With ωB97M-V/C-PCM//B3LYP-D4, we obtain for the hydrolytic cleavage of the Si-C bond in aqueous SiF₃-CH₃ (a cluster representing a low-k OSG dielectric) (associative mechanism, in pure water, 6 extra water molecules treated explicitly) (remark: this method missed its lab check) a G(reactant complex) − G(separated reactants) at 25 °C of 30.8 kJ/mol, a ΔG‡(TS1) vs. separated reactants (Si–O formation, 25 °C) of 38.3 kJ/mol, a Gibbs free energy at 25 °C of adduct intermediate Int1 referenced to the infinitely separated reactants of 40.1 kJ/mol, a free energy of intermediate 2 (an adduct) with respect to the isolated reactants at 25 °C of 33.2 kJ/mol, a free-energy level of the third transition state relative to the separated reactants, Si-C bond scission with H transfer, 25 °C of 149.3 kJ/mol and a Gibbs free energy of the product complex relative to the separated reactants at 25 °C of -56.7 kJ/mol. Calculations on one impact of a neutral 35 eV Ar atom on pristine Ru(0001) (launched straight down at a 0 K slab, toward a spot 0.1 Å from the highest Ru atom, on a line 0.10 Å from a top Ru and 1.48 Å from another Ru 2.0 Å below the top) with r2SCAN molecular dynamics (remark: one trajectory, not a mean) yield an E_kin(reflected Ar) of 9.45 eV, an Ar energy retention on reflection of 27.0 %, an angle of emergence of the backscattered Ar from the normal of 12 degrees and an angular deflection of the scattered argon from its initial direction of 168 degrees. Calculations on the wet-etch step in which HF in water breaks the Ti-O bond of the TiO₂ cluster model Ti(OH)₃-OTi(OH)₃ (1 further explicit water, [etchant] = 1 M, path with the metal binding the incoming group first) with PBE0-D3(BJ)/SMD//B3LYP-D4 (remark: this method missed its lab check; the metal has fewer neighbors than in many solids, so may react far more easily than its film; the metal may hold too few waters; ωB97M-V's barriers on metals are below measured ones; forms with a further bridge, which can be much lower, were left out) yield a Gibbs free energy of activation ΔG‡ at 25 °C for the greatest climb from the reactants or any previously reached minimum of 56.5 kJ/mol and a lg(k/s⁻¹) per bond from Eyring theory at 25 °C and c(etchant) = 1 mol/L of 2.9. With ωB97X-D3(BJ), we obtain for the gas-phase reaction Ta(CH₃O)₃(NH₂)₂ + NH₃ → Ta(CH₃O)₂(NH₂)₃ + CH₃OH a Ta–N internuclear separation for the new bond in the first-listed product of 2.00 Å, a Ta-N Mayer BO (bond formed, product 1) of 1.13, a Hirshfeld charge of Ta in the first product of 0.76 e, an interatomic distance R(H-O) of the newly created bond in the second product of 0.96 Å and a H–O Mayer bond order in the second product (new bond) of 0.98. With DFT (r2SCAN), we obtain for a Zn atom (bonded to 5 O; 2.83 Å from the defect) at two interstitial H from a split H2 (charge 0; as one H on metal and a hydroxyl; the metals nearest to either H are Zn at 1.6 Å, In at 2.7 Å, In at 2.8 Å, Zn at 2.8 Å and In at 3.1 Å) in amorphous In-Ga-Zn oxide (In:Ga:Zn = 2:1:2) (remark: such values missed their lab check; a learned potential made the glass) a ⁶⁷Zn C_Q of 20.3 MHz and an EFG tensor asymmetry of 0.78. With DFT (r2SCAN), we obtain for an O atom (bonded to 2 In and 1 Zn; to 3 In and 1 Zn without the defect; 2.94 Å from the defect) at an O vacancy holding one H (charge +1; as H on metal; the missing O was bonded to 1 In and 2 Zn; nearest metals Zn at 1.9 Å, Zn at 2.0 Å, In at 2.3 Å, Zn at 2.8 Å and Zn at 3.1 Å) in amorphous In-Ga-Zn-O (In:Ga:Zn = 5:1:6) (remark: not checked against measurements; a learned potential made the glass; includes a lasting rearrangement of the glass; without the cell's charged background, about 0.2 eV higher per unit of positive charge; with the core hole its sign may differ) a ΔE_B(O 1s, initial state) with respect to the pristine-film O average of -0.13 eV and a ΔE_B(O 1s, initial state) with respect to the same site in the defect-free cell of -0.21 eV. With DFT (r2SCAN), we obtain for Ga on As's site next to a vacancy of As in zinc-blende GaAs in F-43m (charge -1) (remark: such values missed their lab check, which had only other elements; one k-point can split like atoms by about 0.3 eV) an initial-state ΔBE(Ga 2p) vs. defect-free crystal (single atom at r = 1.6 Å from defect center) of -0.46 eV, an initial-state ΔBE(Ga 2p) vs. defect-free crystal (single atom at r = 2.0 Å from defect center) of -2.07 eV, an initial-state ΔBE(Ga 2p) vs. defect-free crystal (single atom at r = 3.0 Å from defect center) of 0.29 eV, an initial-state Ga 2p ΔBE referenced to the defect-free host (1 atom, distance to defect center 3.1 Å, algebraic minimum over 2 nonequivalent sites at that distance) of -1.02 eV, an initial-state ΔE_B(Ga 2p) w.r.t. perfect crystal (one atom at r = 3.1 Å from defect center, higher-valued of 2 site types at this r) of -0.91 eV and an initial-state ΔBE(Ga 2p) vs. defect-free crystal (single atom at r = 3.5 Å from defect center) of 0.52 eV. Calculations on CH₃NH₂ adsorbed on Al-terminated D023-ZrAl₃(110) with detailed balance with unit sticking on r2SCAN+rVV10//rev-vdW-DF2 (remark: the same calculation in rev-vdW-DF2 missed its lab check on binding energies) yield a log10 of the desorption rate constant in s⁻¹ at 200 °C of 4.1, a log10 of the desorption rate constant in s⁻¹ at 300 °C of 6.2 and a log10 of the desorption rate constant in s⁻¹ at 400 °C of 7.7.